Computed values

Task: estimate the PBEsol result for a W(Al) center in sapphire (aluminium oxide) (neutral defect with 3 unpaired electrons).
Answer: W-O bond length (3 nearest O atoms) 2.04 Å, longitudinal force constant ΦL(W–O) for the 3 O atoms nearest to W 14.2 eV/Å², W–O distance (4th to 6th nearest O atoms) 2.08 Å and W–O stretching force constant for the 4th to 6th nearest O atoms 10.7 eV/Å²

Task: estimate the HSE06 result for W on Sn's site in rutile SnO2 (P42/mnm) (charge +2).
Answer: W-O bond length (4 nearest O atoms) 1.92 Å, longitudinal force constant ΦL(W–O) for the 4 O atoms nearest to W 9.4 eV/Å², W–O distance (5th to 6th nearest O atoms) 1.95 Å and W–O stretching force constant for the 5th to 6th nearest O atoms 6.5 eV/Å²

Q: What does HSE06 give for a W(In) center in bixbyite indium sesquioxide (C2 site of the In sublattice, net charge +3)?
A: The W-O bond length (2 nearest O atoms) is 1.86 Å, the longitudinal force constant ΦL(W–O) for the 2 O atoms nearest to W is 17.2 eV/Å², the W–O distance (3rd to 4th nearest O atoms) is 1.88 Å, the spring constant for stretching between tungsten and the 3rd to 4th closest oxygen atoms is 16.4 eV/Å², the W–O distance (5th to 6th nearest O atoms) is 2.11 Å and the W–O stretching force constant for the 5th to 6th nearest O atoms is 1.8 eV/Å².